Calculated properties

DFT (r2SCAN) gives trigonal Hf3Zr3Mo4N6S8Br4F2 [P3] a net magnetization of 0.00 μB/atom.